the La-Ni-Cu compound LaNi3Cu2 (space group P6/mmm, #191) (-2.4% (0001) biaxial strain) was studied in r2SCAN+SOC, where its density of states N(E) averaged over approximately E_F ± 0.2 eV equals 0.554 states/eV per atom, its ΔE vs. the undeformed cell equals 14.22 meV/atom and its average in-plane stress (tensile positive) equals -6.785 GPa. Pt2AuIn (space group P4/mmm) was studied in LDA (VWN), where its density of states N(E) averaged over approximately E_F ± 0.2 eV equals 0.176 states/eV per atom and its ⟨v_F⟩ equals 5.024 10⁵ m/s.